Calculated properties

[rVV10] WMo3ReS10 (Cm, monoclinic), ultrathin sheet, 2 monolayers: energy of cleavage = 0.50 J m⁻²
[optB88-vdW] Cd2HgSSe2 (P3m1, trigonal), point defect As_Se (next to 1 Cd and 3 Hg), 1 in every 8 substituted (remark: doubtful: the moment doesn't fit the electron count, so bands are partly filled on this k-mesh): net magnetic moment of the simulation cell (spin only) = 0.555 Bohr magnetons, max. atomic spin moment ms = 0.093 Bohr magnetons
[DFT-PBEsol] Ca2Pd3Au (R-3m, rhombohedral), neutral point defect C_i, 24-atom host supercell: density of states within about 0.4 eV of the Fermi energy = 0.392 states/eV per atom
[HISS] Mn3PtS8 (R-3m, rhombohedral), ultrathin sheet, 1-layer slab: VBM depth below vacuum = 6.52 eV